Computed values

PBEsol predicts that BaYBS4 [C2/m] (remark: without LO-TO splitting) has an ω_max(Γ) of 890 cm⁻¹.

PET-OMat-S (machine-learned potential) gives K₂N₃Br [P4/mbm] a C44 of 2.94 GPa, a ν_VRH of 0.254, a polycrystalline P-wave velocity of 3.573 km s⁻¹, a polycrystalline shear wave velocity of 2.053 km s⁻¹ and an elastic Debye temperature θD of 239.5 K.

mBEEF gives MgYPt₂Al₂ [P-3m1] a formation enthalpy of -1.12 eV per atom.

LDA+SOC predicts that V₂W [I4/mmm] has a volume of 13.5 Å3/atom.

PET-OMat-S (machine-learned potential) gives Rb₂NiO₂ [I4/mmm] a Γ-point frequency of the computational cell's topmost phonon branch of 761.8 cm⁻¹.

HSE06 predicts that V₃N [P6₃22] has a DOS near EF (about ±0.2 eV) of 0.654 states/eV per atom.

SevenNet-0 (machine-learned potential) gives NbNiCu₂ [Pmmn] (remark: doubtful: it relaxed to a cell whose proportions differ from the given one's by over 8%) a lowest ω_opt(Γ) (< 0 if imaginary) of 72.00 cm⁻¹.

SevenNet-0 (machine-learned potential) gives CaPtGe [Imm2] (at 3 gigapascals) a lowest ω_opt(Γ) (< 0 if imaginary) of 62.43 cm⁻¹.

PBEsol predicts that FePt₂In [P4/mmm] (remark: not the ground state) has a formation enthalpy of -0.25 eV per atom.

r2SCAN+D3(BJ) gives ordered AuGaSe₁.₅S₀.₅ [Pm] (same cell size and shape as Au₂Al₂Se₃S) a calculated lowest direct band-gap energy E_dir of 1.261 eV.

PBEsol gives ZrFe₄Co [R3m] a calculated bandgap energy of 0.00 eV.

r2SCAN predicts that AlPbO₃ [P-31m] (ε_[11-20] = +0.5%, uniaxial) has a volume of 15.0 Å3/atom.